Task: estimate the DFT-HSE06 result for a boron–fluorine defect pair (B$_\text{Si}$–F$_\text{O}$) in alpha-quartz O$_{2}$Si [No. 154] (charge -1, spin 1/2, about C1 symmetry, nucleus: O with 2 Si at 1.60 to 1.65 Å, 1.65 Å from the atom with the most spin, the higher in isotropic coupling's size of 2 such) (remark: this charge is never the stable one).
Answer: ¹⁷O HFC principal value A$_{ii}$ (lowest in magnitude) -55.5 MHz, ¹⁷O principal hyperfine coupling constant (middle by magnitude) -55.7 MHz, principal component of A(¹⁷O) with the largest absolute value -72.0 MHz and core contribution to the ¹⁷O Fermi contact term 3.07 MHz

Task: estimate the DD-PBE0 on HSE06 geometries result for a magnesium–hydrogen defect pair (Mg$_\text{Si}$–H$_\text{i}$) in 4H-CSi [No. 186] (4H polytype, charge 0, spin 1/2, on the quasi-cubic site of Si, about C1 symmetry, nucleus: Si with 4 C at 1.85 to 1.89 Å, 1.85 Å from the atom with the most spin, the lower in isotropic coupling's size of 2 such) (remark: the isotropic part lacks core polarization).
Answer: isotropic hyperfine constant a(²⁹Si) 21.7 MHz and ²⁹Si anisotropic HFCC A$_{aniso}$ (A∥ = A$_{iso}$ + 2A_aniso) -0.22 MHz

Q: What does rev-vdW-DF2 give for Ni(tmeda)Cl2 adsorbed on Ni/Si-terminated NiSi(010) (axes b < a < c) (tmeda: tetramethylethylenediamine) (remark: some starts fell apart, so it may be short-lived)?
A: The closest Ni(ads)–Si(surf) contact is 2.40 Å, the closest Cl(ads)–Ni(surf) contact is 2.28 Å, the longest Ni–N bond in the adsorbed species is 2.31 Å, the internal C-N bond length of the adsorbate is 1.48 Å, the r(C–C) within the adsorbate is 1.52 Å and the longest Ni–Cl bond in the adsorbed species is 2.23 Å.

Task: estimate the PBE0-D3(BJ)//ωB97X-D3(BJ) result for the gas-phase dissociative ionization e⁻ + IrCp(CO)(NH3) → IrCp(CO)⁺ + NH3 + 2 e⁻ (remark: not checked against measurements).
Answer: 0 K thermochemical threshold energy 8.47 eV